Task: estimate the r²SCAN+rVV10 result for the band of the rock of CH3 bonded to N (mixed with the antisymmetric deformation of CH3 bonded to N; the higher in wavenumber of 2 such; 3 modes per cell) at the reacting site after the step Al-O-H* + Hf(NMe2)4 → Al-O-Hf(NMe2)3* + HNMe2 (earlier: AlMe3 monomer binds at O-H and loses Me as CH4, then H2O replaces the grafted group's Me with OH, releasing CH4 (twice)) on α-cristobalite SiO₂(101) surface with 4.9 single silanol groups per nm² (1.6 nm² cell) (remark: such values missed their lab check in r2SCAN+rVV10; the product may have lower forms).
Answer: mean harmonic wavenumber weighted by IR intensity 1280 cm⁻¹

Q: What does HSE06 on r²SCAN geometries give for a hydroxyl's H at an O vacancy holding two H (charge +2) in amorphous InGaZnO_x (In/Ga/Zn molar ratio 2/1/1) (remark: such values missed their lab check, which had only other elements; a learned potential made the glass; some sites include a lasting rearrangement of the glass)?
A: The average absolute value of C_Q(²H) across 8 sites is 0.240 MHz, the ²H C_Q magnitude (min. of 8 sites) is 0.177 MHz, the highest absolute value of C_Q(²H) across 8 sites is 0.292 MHz and the standard deviation (1σ) of the magnitude of the ²H quadrupolar coupling constant C_Q over 8 sites is 0.043 MHz.

Task: estimate the r²SCAN on HSE06 geometries result for Ta(Hf)-F(O) in HfZrO₄ (HZO) (space group Pc) (polar orthorhombic phase, Hf and Zr in alternate (001) planes, charge -1, spin 1/2, on the O site with 2 Hf and 2 Zr at a mean 2.19 Å, about C1 symmetry, nucleus: Zr with 7 O at 2.04 to 2.31 Å, 3.17 Å from the atom with the most spin) (remark: hardly checked against measurements for such a metal; this charge is never the stable one; the isotropic part lacks core polarization; in a test radical the isotropic part was over 25% off the all-electron value).
Answer: b(⁹¹Zr) (axial hf coupling, A∥ = a + 2b) -4.58 MHz

Q: What does ωB97X-D3(BJ) give for the product complex (PC) for Nb(CH₃O)₅ + HI → Nb(CH₃O)₄I + CH₃OH (protolysis, gas phase) (singlet)?
A: The distance between the H and O atoms that become bonded in the reaction is 0.97 Å and the Mayer bond order (MBO) of the H–O bond created during the reaction is 0.91.

Task: estimate the HSE result for the point defect Ca(Ba) in tetragonal perovskite barium titanate (remark: the perfect host is probably unstable at 0 K; the carriers may be the host's own; a charge may not be stable; the host's gap is unsure).
Answer: transition level ε(2+/0) measured from the VBM 0.60 eV and transition level ε(2+/0) measured down from the CBM 2.74 eV

Task: estimate the r²SCAN result for bismuth incorporated on the aluminum sublattice in Ta2AlC (space group P6_3/mmc).
Answer: μ(Bi) 0 Bohr magnetons, defect relaxation volume 7.8 Å3, shortest bismuth-tantalum distance 2.89 Å and shortest bismuth-aluminum distance 3.21 Å

Task: estimate the r²SCAN+rVV10 result for the band of the antisymmetric deformation of CH3 bonded to Al and Mo (the lower in wavenumber of 2 such; one mode per cell) at the reacting site after the step AlMe3 → AlMe2* + Me* on bare (110)-oriented Mo (1.1 nm² cell) (remark: not checked against measurements; the product may have lower forms).
Answer: infrared intensity I⊥ (per cell, field perpendicular to the surface plane) 0.0 km/mol

Task: estimate the ωB97M-V/SMD//B3LYP-D4 result for the Si–Sn oxidation reaction between HO₂⁻ and the SiH₃–SnH₃ molecular cluster model of SiGeSn in aqueous solution (3 further explicit waters, etchant at 1 mol/L, multistep oxidation) (remark: this method missed its lab check).
Answer: electronic energy ΔE of the first intermediate (an adduct) with the separated reactants as zero -35.7 kJ/mol, electronic energy of the second intermediate (bond cleaved, new group on the central atom) relative to the separated reactants -63.3 kJ/mol and electronic energy of the third transition state relative to the separated reactants (Sn-O forms and O-O breaks) -15.7 kJ/mol

Q: What does rev-vdW-DF2 give for the reaction Rh(C2H4)2(acac)* → Rh(CH3C(O)CHC(CH2)O)(C2H4)2* + H* on Rh(211) precovered with 1.7 acac per nm² (1.78 nm² cell, acac: acetylacetonate) (remark: this method missed its lab check on clean surfaces' barriers)?
A: The intrinsic activation energy of the surface step, from the adsorbed reactant is 0.60 eV.

Task: estimate the r²SCAN on HSE06 geometries result for Hᵢ-Zr(Y) in cubic yttrium oxide (charge -1, spin 1/2, on the Y site with 6 O at a mean 2.28 Å, about C1 symmetry, nucleus: O with 1 Zr at 2.17 Å and 3 Y at 2.25 to 2.32 Å, 2.17 Å from the atom with the most spin).
Answer: electric quadrupole interaction constant eQV_zz/h of O-17 -0.83 MHz and net unpaired spin inside the atomic Voronoi polyhedron 0.055 electrons

Q: What does r²SCAN molecular dynamics give for the recoil ejection of N from the surface of initially bare TiN(100), then modified (N replaced by 3 Cl: 2.8 per nm²) (kick along the outward normal to the N atom, which has 4 N-Ti bonds to the surface and lies 2.65 Å below the highest atom, 0.71 nm² cell at 0 K, one trajectory after a recoil of 11.79 eV)?
A: The magnetic moment from the spin density inside the N's atomic spheres at a simulation time of 4.3 fs is 0.00 Bohr magnetons, the magnetic moment from the spin density inside the N's atomic spheres at a simulation time of 9.02 fs is 0.00 Bohr magnetons, the magnetic moment from the spin density inside the N's atomic spheres at a simulation time of 13.7 fs is 0.58 Bohr magnetons, the magnetic moment from the spin density inside the N's atomic spheres at a simulation time of 20.72 fs is 0.74 Bohr magnetons, the magnetic moment from the spin density inside the N's atomic spheres at a simulation time of 29.36 fs is 0.00 Bohr magnetons and the magnetic moment from the spin density inside the N's atomic spheres at a simulation time of 44.13 fs is 0.47 Bohr magnetons.

Task: estimate the ωB97M-V/SMD//B3LYP-D4 result for the first transition state in the aqueous cleavage of the Ge-O bond of Ge(OH)3-OSiH3 (a cluster model of SiGe's oxide) by acid hydrolysis with H3O⁺ (2 further explicit waters, etchant at 1 mol/L, associative path; at this point: Ge-O forms and H transfer).
Answer: WBI(Ge–O_leaving) 0.67, IAO partial charge of the central Ge 1.77 e, IAO atomic charge on the departing O atom -0.96 e and forming-bond Ge–O Wiberg index 0.14

Q: What does r²SCAN+rVV10 give for the etch step (*N)SiF3 + HF(g) + H2O(g) → *NH + H2O(g) + SiF4(g) (HF breaking the last Si-N back bond, with H2O as the proton's relay; once the site has reacted with 2 HF) on a-Si₃N₄ slab carrying 4.3 F and 4.3 NH per nm² of surface (at the Si that starts bonded to F at 1.57, F at 1.57, F at 1.58 and N at 1.68 Å, whose 1.68 Å bond breaks, 1.16 nm² cell) (remark: one patch of a glass that a learned potential made; one site of one small amorphous model; the reference surface relaxed to a lower form; the surface is metastable, as it has a lower form)?
A: The slab HOMO energy vs. vacuum before the reaction step is -6.39 eV and the LUMO level of the slab before the etch step (E_vac = 0) is -2.17 eV.

Task: estimate the HSE06-D3//r²SCAN+rVV10 result for ZrCp(NMe2)3 adsorbed on Ge(100)-(2×1), with one H on each dimer atom (coverage 0.78 per nm², reacted: ZrC11H24N3 (with H from the surface, on Ge)) (remark: not checked against measurements; other products may be lower).
Answer: adsorption energy of the reacted state relative to the gas-phase molecule (negative if exothermic) -1.23 eV

Q: What does r²SCAN give for near-interfacial O_i defect in an a-La₂O₃/a-SiO₂ stack (4.4 Å into the amorphous La2O3 from interface 1, bonded to 2 La + 1 Si at charge +2, bonded to 2 La + 1 Si at charge -2) (remark: one site in one model; the defect moves or rebonds away from this site; its depth differs with its charge; the same calculation in HSE06 missed its lab check)?
A: The +2/0 CTL referenced to the VBM of amorphous La₂O₃ is 0.55 eV.

Q: What does r²SCAN ΔSCF on HSE06 geometries give for an N atom (bonded to 1 Si at 1.88 Å and 3 Ga at 1.89 to 1.97 Å; bonded to the added Si; 1.6 Å into the GaN from the interface at the Ga face (0001) of GaN) at a Ga dangling bond (backed by three N) with Si in place of the Ga (charge 0; 0.6 Å into the GaN from the interface at the Ga face (0001) of GaN) in a stack of SiO₂ on polar GaN surfaces (remark: atoms' shifts narrowly missed their lab check; one small model of the interface)?
A: The N 1s chemical shift relative to the same atom in the absence of the defect is 0.14 eV.

Q: What does B3LYP-D4/C-PCM give for the 2nd intermediate of In-N scission in InN wet etching (etchant H₃PO₄, water solvent, cluster model InCl₂(H₂O)-NHIn(OH)₂(H₂O)) (3 further explicit waters, etchant at 1 mol/L, a path on which the metal first binds the new group; at this point: with the bond whole and a new group other than water on the metal)?
A: The distance between the central In and the leaving N is 2.228 Å.

Task: estimate the DD-PBE0 result for O vacancy in amorphous In–Sn–Zn–O with a cation ratio In:Sn:Zn of 4:1:1 (remark: a learned potential made the glass; not checked against measurements; only 5 of 24 sites gave a value; in r2SCAN it would probably ionise first at most sites; a larger cell would probably lower r2SCAN's barrier at most sites).
Answer: σ over sites of the lowest single-hop barrier for vacancy migration, charge 0 0.67 eV

Q: What does r²SCAN ΔSCF on r²SCAN+rVV10 geometries give for an O atom (in C4H10AlO4; bonded to 2 O) of the adsorbed product of the step O-AlMe(OiPr)* + O3 → O-AlMe(OCMe2-OOOH)* (earlier: AlMe2(OiPr) monomer binds at O-H and loses Me as CH4) on hydroxylated α-Al₂O₃(0001) surface with 15.3 bridging OH groups per nm² (coverage 0.73 per nm²) (remark: not checked against measurements; the product may have lower forms)?
A: The initial-state part of the O 1s shift (relative to O bonded to 2 O in gaseous O3) is -6.17 eV.

Q: What does rev-vdW-DF2 with HSE06 band edges give for the point defect Moᵢ in orthorhombic magnesium zinc oxide (MgZnO₂) (space group Pmc2₁) (an ordered alloy, with the pure elements as reservoirs) (remark: a lower state may be missing; an unsure finite-size correction; not checked against measurements)?
A: The defect formation energy E^f for a mid-gap Fermi level is 3.96 eV and the lowest-formation-energy charge state at midgap is 3 e.

Q: What does harmonic transition-state theory on RPBE//rev-vdW-DF2 give for the reaction cyclo[C(CH3)CH2CH2CH2CH]* → cyclo[C(CH3)CH2CH2CHCH]* + H* on Si-terminated HfSi(210) (axes b < c < a) (remark: the reactant is unbound in this method, so this means little)?
A: The log10(k1/s⁻¹), forward step, T = 200 °C is 3.4, the log10(k1/s⁻¹), forward step, T = 300 °C is 5.1 and the log10(k1/s⁻¹), forward step, T = 400 °C is 6.3.

Task: estimate the r²SCAN result for an added hydrogen atom in amorphous W₃₆Si₁₄N₅₀ (in one cell, at the most stable site, with nearby atoms W 1.86, W 1.91, N 2.45 Å away) (remark: a learned potential made the glass).
Answer: atoms-in-molecules (AIM) net charge on the H atom -0.37 e, approximate partial molar volume of hydrogen (per atom) -1.3 Å3, H-induced change in total cell magnetization -0.51 Bohr magnetons and greatest distance moved by a host atom (one of the nitrogen atoms) 0.88 Å

Q: What does r²SCAN give for Na_i in amorphous GeS₂ (charge +1, mean over cells) (remark: a learned potential made the glass; the guest binds to a flaw of the glass in some cells)?
A: The Bader charge of sodium (Na) at the beginning of the diffusion hop is 0.88 e, the net spin moment at the start of migration is 0.0 Bohr magnetons, the distance from Na to its nearest atom at the start of migration is 2.75 Å and the lattice strain energy of the amorphous network before the migration jump is -0.01 eV.

Task: estimate the rev-vdW-DF2 result for the band of the symmetric N-H stretch of NH2 bonded to Si (2 modes per cell) at the reacting site before the step N-H* + Hf(NEtMe)4 → N-Hf(NEtMe)3* + HNEtMe on Si(100)-(2×1) surface made up of H–Si–Si–NH₂ dimers with all NH₂ groups on one side of the row (1.2 nm² cell).
Answer: mean harmonic wavenumber weighted by IR intensity 3368 cm⁻¹

Q: What does rev-vdW-DF2 give for one Zn atom adsorbed on θ-TaN(0001) with NH occupying every site of the next N layer (remark: the same calculation in r2SCAN+rVV10 missed its lab check on barriers; an idealized termination)?
A: The hopping diffusion barrier E_hop along the lowest-barrier direction is 0.010 eV.

Task: estimate the r²SCAN ΔSCF result for Li(Ga)-Ca(Ga) in beta-gallium oxide (charge -1, on the Ga site with 4 O at 1.84 to 1.87 Å and the Ga site with 6 O at 1.94 to 2.07 Å, atom: O with 1 O at 1.50 Å, 1 Li at 1.92 Å, 1 Ga at 2.01 Å and 1 Ca at 2.36 Å, 1.9 Å from the defect) (remark: such values missed their lab check).
Answer: initial-state O 1s binding-energy shift with respect to the corresponding site in the pristine crystal 1.14 eV

Task: estimate the r²SCAN result for Sc(Al)-C(N) in 2H-aluminum nitride (in its lowest form at each charge) (remark: its two charges lie on unlike sites or axes; one charge would lose its carrier to a band; not checked against measurements).
Answer: transition level ε(3+/0) measured from the VBM -0.14 eV, pressure coefficient of ε(+3/0) − EV -10 meV/GPa and rate of change with pressure of EC − ET for the (+3/0) level 52 meV/GPa

Q: What does LAK on r²SCAN geometries give for a Zn atom (bonded to 4 O at 1.99 to 2.10 Å) in amorphous In-Zn oxide (In:Zn = 1:2) (defect-free, quenched sample 4) (remark: such values missed their lab check; a learned potential made the glass)?
A: The C_Q (e²qQ/h) of ⁶⁷Zn is 21.3 MHz.

Task: estimate the harmonic transition-state theory on optB88-vdW//rev-vdW-DF2 result for CH₃CH₂OH(ads) → CH₂CH₂OH(ads) + H(ads) on Ru(0001) with 1.3 nm⁻² of preadsorbed 2,4-dimethylpentadienyl (1.59 nm² cell, dmpd: 2,4-dimethylpentadienyl) (remark: the same calculation in rev-vdW-DF2 missed its lab check on clean surfaces' barriers).
Answer: log10(k1/s⁻¹), forward step, T = 200 °C 5.5, log10(k1/s⁻¹), forward step, T = 300 °C 6.6, log10(k1/s⁻¹), forward step, T = 400 °C 7.4 and log10 of the reverse rate coefficient in s⁻¹ per surface site at 300 °C, for unit coverages of the reacting species 5.6

Q: What does r²SCAN+rVV10//rev-vdW-DF2 give for the elementary reaction SiH₄* → SiH₃* + H* on Si-terminated WSi₂(112) (tetragonal phase) at a preadsorbed Si coverage of 14.5 nm⁻² (1.24 nm² cell) (remark: the same calculation in rev-vdW-DF2 missed its lab check on clean surfaces' barriers; the surface itself rearranges; the layer rearranges into a lower form than its reference; an adsorbed state may be short-lived; the search may have missed a lower arrangement of the layer)?
A: The intrinsic activation energy of the surface step, from the adsorbed reactant is 0.44 eV.

Q: What does r²SCAN give for Co on In's site in InAl3P4 (space group P-43m) (an ordered alloy)?
A: The Co–P nearest-neighbour bond length for charge +1 is 2.22 Å, the magnitude of the Co displacement from its lattice site for defect charge +1 is 0.05 Å, the Co–P nearest-neighbour bond length for charge -1 is 2.31 Å and the magnitude of the Co displacement from its lattice site for defect charge -1 is 0.00 Å.

Task: estimate the optB88-vdW//rev-vdW-DF2 result for the reaction HfCp2NCl* → HfCp2Cl* + N* on Hf/N-terminated HfN(100) (remark: this method puts whole depositions too far uphill).
Answer: reaction energy with each species adsorbed separately 1.76 eV